We ran optB88-vdW//rev-vdW-DF2 on H2 adsorbed on Ru(0001) precovered with 2.5 (MeCp) per nm² (1.59 nm² cell) (remark: the same calculation in rev-vdW-DF2 missed its lab check on clean surfaces; an adsorbed state may be short-lived) and found that its adsorption energy (negative if bound) is -0.27 eV.
We ran RPBE-D3//r2SCAN+rVV10 on CF₃COOH on clean monoclinic ZrO₂(1̄11) (non-dissociative adsorption, θ = 0.75 nm⁻²) (remark: not checked against measurements; at best metastable, as a reacted form is lower in r2SCAN+rVV10; a bond of the surface opens) and found that its adsorption energy (negative if bound) is -1.39 eV.
When AlCl3 adsorbed on Ir(111) precovered with 4.8 AlCl per nm² (1.03 nm² cell) is calculated with rev-vdW-DF2 (remark: this method missed its lab check on clean surfaces; an adsorbed state may be short-lived), the adsorption energy (negative if bound) is -2.10 eV and the change in adsorption energy from the clean surface (positive if weaker) is -0.04 eV.
When TaCl₅ on clean monoclinic HfO₂(001) (non-dissociative adsorption, θ = 0.95 nm⁻²) is calculated with r2SCAN+rVV10 (remark: not checked against measurements; the surface is metastable, as it has a lower form; at best metastable, as a reacted form is lower in r2SCAN+rVV10), the adsorption energy (negative if bound) is -3.53 eV.